Simulation summary

Q: What does HSE06 on r²SCAN geometries give for an O atom (bonded to 2 In, 1 Ga and 1 Zn; 2.06 Å from the defect) at an O vacancy with one H 4.2 Å away (charge -1; as H on metal; the missing O was bonded to 2 In, 1 Ga and 1 Zn; the metals nearest to the vacant site are In at 1.6 Å, In at 2.0 Å, Zn at 2.2 Å, Ga at 3.3 Å and Ga at 3.4 Å) in amorphous InGaZnO4 (remark: such values missed their lab check; a learned potential made the glass; metals trap two of the electrons, and in HSE06 such forms are almost never as stable as charge +1)?
A: The quadrupole coupling C_Q of ¹⁷O is 1.95 MHz.

Task: estimate the DFT (PBEsol) result for the B interstitial at the coincidence-lattice interface between C54 TiSi2(001) and N-terminated TiN(111) (a single solute atom per 1.38 nm², 7:19 in-plane cell ratio, misoriented by 4.2°, TiN strained -3.1%/-3.6%, shortest axis taken as a and longest as c) (remark: the same calculation in r2SCAN missed its lab check; an idealized interface, with no sites tried inside the TiN; may depend strongly on the coverage; the conductor would break within itself first; the fracture surfaces are metastable).
Answer: Rice-Wang change in the work of separation per solute atom (negative if embrittling) (solute on the TiSi2 fracture surface) -0.08 eV

Q: What does r²SCAN on HSE06 geometries give for the tellurium-vacancy pair (Te_P–v_Ga) in zinc blende GaP (F-43m) (charge -1, spin 1/2, about Cs symmetry, nucleus: Ga with 4 P at 2.33 to 2.39 Å, 5.88 Å from the atom with the most spin, mean of 2 alike) (remark: the isotropic part lacks core polarization; in a test radical the isotropic part was over 25% off the all-electron value)?
A: The isotropic ⁶⁹Ga hyperfine coupling a is 20.6 MHz and the axial ⁶⁹Ga hyperfine coupling b (A∥ = a + 2b) is 3.89 MHz.

Q: What does RPBE//rev-vdW-DF2 give for the Rh(CH2CHCH2)(CO)* fragmentation step giving Rh(CO)* + CH2CHCH2* on an Rh(100) slab?
A: The activation barrier from the adsorbed reactant is 0.20 eV.

Q: What does HSE06-D3(BJ)//r²SCAN+rVV10 give for the etch step F2(g) → F (on 2 La and 1 O) + F (on 3 La), with the surface's La-O formed (F2 breaking its F-F bond) on clean hexagonal La2O3(0001) (periodic slab with a lateral area of 1.20 nm²) (remark: not checked against measurements)?
A: The reaction energy (from the separated reactants to the product) is -2.95 eV.

Q: What does r²SCAN+rVV10//rev-vdW-DF2 give for CHNH(ads) → CNH(ads) + H(ads) on Al-terminated NiAl(100) (remark: the same calculation in rev-vdW-DF2 missed its lab check)?
A: The activation barrier from the adsorbed reactant is 1.72 eV.

Q: What does HSE06 hybrid DFT give for interstitial magnesium in cubic ordered Ga0.25Al0.75P (P-43m) (ordered phase of the alloy) (remark: a further charge may be stable; a lower state may be missing; this method missed its lab check)?
A: The highest stable charge is 2 e and the lowest stable charge is 0.00 e.

Task: estimate the RPBE at r²SCAN's lattice result for the nitrogen-strontium pair (N_O–Sr_Zr) in m-ZrO2 (charge +3, at a 3-fold site of O, C1 symmetry, local vibrational mode: the 2nd highest of 2, an asymmetric O-N-O stretch) (remark: its lab check passed, but had no case like this).
Answer: harmonic wavenumber 1144 cm-1

Q: What does r2SCAN meta-GGA give for an O atom (bonded to 2 In and 1 Ga; 3.27 Å from the defect) at an O vacancy holding two H (charge +2; as one H on metal and a hydroxyl; the missing O was bonded to 1 In and 2 Ga; nearest metals Ga at 1.8 Å, Ga at 1.9 Å, In at 2.3 Å, Ga at 3.1 Å and Ga at 3.3 Å) in amorphous In-Ga oxide (In:Ga = 1:5) (remark: such values missed their lab check; a learned potential made the glass)?
A: The quadrupole coupling C_Q of ¹⁷O is 6.20 MHz and the field-gradient asymmetry η is 0.35.

Task: estimate the harmonic transition-state theory on rev-vdW-DF2 result for the surface reaction ZrF4* + SiCl3* → ZrF3* + SiCl3F* on the Si-terminated ZrSi2(021) surface (axes c < a < b) (remark: this method missed its lab check on barriers; further bonds break past the saddle).
Answer: log10 of the forward rate constant in s⁻¹ (200 °C, per site at unit coverages) 1.3, log10 of the forward rate constant in s⁻¹ (300 °C, per site at unit coverages) 3.4, log10 of the forward rate constant in s⁻¹ (400 °C, per site at unit coverages) 4.9 and log10 of the backward rate constant in s⁻¹ (300 °C, per site at unit coverages) 10.3

Task: estimate the HSE06 ΔSCF on r²SCAN+rVV10 geometries result for a Ge atom (bonded to 4 H) of intact adsorbed GeH4 on bare monoclinic HfO2(001) (coverage 0.95 per nm²) (remark: not checked against measurements; the surface is metastable, as it has a lower form; a 3p hole stands in for the 3d one; at best metastable, as a reacted form is lower).
Answer: core-level Ge 3d5/2 binding-energy shift (relative to Ge bonded to 4 H in gaseous GeH4) -0.10 eV

Q: What does DLPNO-CCSD(T)/CBS//B3LYP-D4 plus ωB97M-V/SMD solvation give for the aqueous-phase reaction of OH⁻ with Si(SiH3)2(OH)-SiH3 (Si cluster model) that breaks the Si-Si bond (2 additional explicit H₂O, etchant at 1 mol L⁻¹, associative reaction path) (remark: this method missed its lab check)?
A: The Gibbs energy of the product complex relative to the separated reactants (25 °C) is -103.0 kJ/mol.

Task: estimate the DFT-LDA result for polar orthorhombic ZrO2 (space group Pca2_1) with 6.25% of the cations replaced by Al and 3.12% of the anions replaced by Cl (σ = 0, single SQS configuration, Zr30Al2O62Cl2) (remark: not checked against measurements; uncertain, as one strain is very soft).
Answer: Hill bulk modulus 199 GPa and Hill shear modulus 97 GPa

Task: estimate the spin-polarized r²SCAN+rVV10 on geometries relaxed without spin result for a shorted capacitor of polar (Pca21) Hf0.5Zr0.5O2 (001) between O-ended RuO2(100) electrodes (8 cation planes thick, ordered alloy, rutile RuO2 strained to fit the film, abrupt single-domain model, polarization counted from cubic fluorite, with 1 O added for each outermost cation at its top interface) (remark: not checked against measurements; an energy is sensitive to spin).
Answer: energy difference between the polarities (polarized up minus down) -0.79 J/m²

Q: What does RPBE on r²SCAN+rVV10 geometries give for (0001)-oriented wurtzite Al0.67Sc0.33N between short-circuited titanium-terminated TiN(111) electrodes (8 cation planes thick, ordered alloy with zigzag chains of the rarer cation, rock-salt TiN strained to fit the film, abrupt single-domain model, with Al in place of all the outermost cations at its top interface, polarized toward the top interface) (remark: the same calculation in HSE06 missed its lab check; the electrode is strained by up to 5.6%)?
A: The electron barrier (interface that the polarization points away from) is 0.51 eV, the electron barrier (interface that the polarization points toward) is 1.52 eV, the hole barrier (interface that the polarization points away from) is 2.48 eV and the hole barrier (interface that the polarization points toward) is 1.47 eV.

Task: estimate the r²SCAN+rVV10 result for a bilayer of PtSSe (Se-Pt-S from the bottom) on H-MoTe2 with its upper layer shifted 1/6 of the cell's long diagonal from AbA AcB stacking (site labels read bottom to top with capitals for anions, layers strained to one common lattice, AbA BaC stacking at 1/3) (remark: not checked against measurements).
Answer: energy relative to AbA BaC stacking 53.78 meV per unit cell, interlayer spacing between the facing atomic planes 3.750 Å and electrostatic potential step (vacuum above minus below) -809.1 mV

Task: estimate the r2SCAN meta-GGA result for an O atom (bonded to 1 In and 2 Ga; 3.24 Å from the defect) at an O vacancy (charge +2; the missing O was bonded to 1 In and 2 Ga; nearest metals In at 2.0 Å, Ga at 2.3 Å, Ga at 2.5 Å, Ga at 3.5 Å and Ga at 3.7 Å) in In-Ga-Zn oxide (amorphous, 2:3:1 metal atomic ratio) (remark: not checked against measurements; a learned potential made the glass; includes a lasting rearrangement of the glass; without the cell's charged background, about 0.2 eV higher per unit of positive charge; with the core hole its sign may differ).
Answer: initial-state O 1s binding-energy shift (relative to its element's mean in the defect-free film) 0.14 eV and initial-state O 1s binding-energy shift (relative to the same atom without the defect) -0.12 eV

Task: estimate the rev-vdW-DF2 with spin-orbit coupling result for monolayer SnS2 on a polar monolayer of α-In2Se3-type Al2Se3 (1×1 on 1×1 cells, the polar layer strained to fit, the polar layer's dipole towards SnS2, which lies on its fourfold side) (remark: not checked against measurements; rough, as the gap is nearly or fully closed).
Answer: valence band maximum relative to the vacuum above (at Γ) -5.395 eV, share of the valence band maximum on layer 1 from the bottom 100 %, share of the valence band maximum on layer 2 from the bottom 0.00 %, conduction band minimum relative to the vacuum above (at M) -5.473 eV, share of the conduction band minimum on layer 1 from the bottom 3 % and share of the conduction band minimum on layer 2 from the bottom 97 %

Q: What does HSE06 hybrid DFT give for the nitrogen-sulfur pair (N_C–S_C) in 4H-SiC (4H polytype, charge 0, spin 1/2, on the hexagonal site of C and the quasi-cubic site of C, about Cs symmetry, nucleus: C with 4 Si at 1.84 to 1.89 Å, 1.84 Å from the atom with the most spin) (remark: probably depends on the cell's size)?
A: The net spin on the atom (in its Voronoi cell) is 0.031 electrons, the net s spin on the atom (in its PAW sphere) is 0.006 electrons and the net p spin on the atom (in its PAW sphere) is 0.003 electrons.

Q: What does r²SCAN+rVV10 give for the etch step (*N)2(*NH)SiF + HF(g) + HF(g) → (*N)(*NH)SiF2 + *NH + HF(g) (HF breaking the Si-N back bond (to *N), with a second HF as the proton's relay) on beta-Si3N4 (0001) surface bearing 6.0 NH2 and 6.0 NH per nm² (lateral cell area of 1.50 nm²) (remark: this method missed its lab check on barriers; a barrierless path may exist; a higher saddle may lie on the way; the saddle covers only part of the step)?
A: The activation barrier (from the adsorbed state) is 1.59 eV, the transition-state energy (relative to the separated reactants) is -0.12 eV and the reverse barrier (from the adsorbed products) is 0.23 eV.

Task: estimate the r2SCAN meta-GGA result for Ce-doped polar orthorhombic HfO2 (Pca2₁) with Ce on 6.25% of cation sites ((001) film with εxx = εyy = +1% in the film plane, one Hf30Ce2O64 SQS supercell, homogeneous reversal via space group Pbcm, O atoms traversing the cation planes) (remark: not checked against measurements).
Answer: switching barrier 184.3 meV per formula unit, energy of the reversed state relative to the start, with the dopants left in place -0.1 meV per formula unit and spontaneous polarization (half the charge switched along c) 72.1 μC/cm²

Q: What does r²SCAN on r²SCAN+rVV10 geometries give for one Ar atom in amorphous La2Si2O7 network (lowest-energy site in one cell, centered 2.89 Å from the nearest atom of the pristine glass, shortest contact Ar–O 2.99 Å) (remark: not checked against measurements; a learned potential made the glass)?
A: The solution energy (from the free gas, negative if bound) is 0.14 eV.

Q: What does HSE06 on r²SCAN geometries give for an O atom (bonded to 1 Ga and 3 Zn at 1.93 to 2.07 Å) in In-Ga-Zn oxide (amorphous, 1:1:4 metal atomic ratio) (undefected host, quenched structure no. 6) (remark: such values missed their lab check; a learned potential made the glass)?
A: The quadrupole coupling C_Q of ¹⁷O is 1.77 MHz.

Task: estimate the PBEsol on HSE06 geometries result for interstitial H (charge +1; 2.2 Å into the GaN from the interface at the Ga face (0001) of GaN; nearest its centre are H at 0.0 Å, N at 1.0 Å and Ga at 2.0 Å) in a stack of Al2O3 on (0001)-oriented GaN (remark: atoms' shifts narrowly missed their lab check; one small model of the interface; the glass has partly ordered).
Answer: initial-state Ga 2p binding-energy shift caused by the defect (one atom 3.2 Å from the defect's centre) 0.37 eV, initial-state Ga 2p binding-energy shift caused by the defect (one atom 3.3 Å from the defect's centre) 0.38 eV, initial-state N 1s binding-energy shift caused by the defect (one atom 3.4 Å from the defect's centre) 0.35 eV and initial-state N 1s binding-energy shift caused by the defect (one atom 3.5 Å from the defect's centre) 0.34 eV